DFT results

We ran transition-state theory on rev-vdW-DF2//r2SCAN+rVV10 on tetrakis(dimethylamido)hafnium adsorbed on a full inhibitor layer of (dimethylamino)trimethylsilane (bound by SiMe3(NMe2) + H* → SiC3H9* + C2H7N; 0.7 per nm²) on methylated amorphous SiO2 as a model for SiOCH, with 2.8 Si–CH3 nm⁻² and 1.4 OH nm⁻² (1.45 nm² supercell, gas pressure 10 Pa) (remark: not checked against measurements; one patch of a glass that a learned potential made; the slab may have a lower form; with estimated vibrations) and found that its common logarithm of the fraction of sites occupied by the intact molecule at equilibrium at 250 °C, disregarding reactions is -8.7.
When tetrakis(dimethylamido)hafnium adsorbed on a full inhibitor layer of thiophene (bound by thiophene → C4H4S*; 2.5 per nm²), less one molecule per cell, on bare Ru(0001) (1.57 nm² cell, gas at 10 Pa) is calculated with transition-state theory on r2SCAN+rVV10 (remark: not checked against measurements; with estimated vibrations), the common logarithm of the fraction of sites occupied by the intact molecule at equilibrium at 250 °C, disregarding reactions is -2.6.